Computed values

Within rev-vdW-DF2, Si3H8 on the CH3-modified TaSi2(10-12) slab (silicon termination, initial CH3 surface density 7.9 per nm²) (surface cell area 1.53 nm²) (remark: the surface itself rearranges; the layer rearranges into a lower form than its reference; an adsorbed state may be short-lived; it may split as it lands; the layer has a lower arrangement that the search missed) is found to have a maximum Si–H bond distance in the adsorbate of 1.50 Å and a Si-Si bond length of the adsorbed species of 2.35 Å.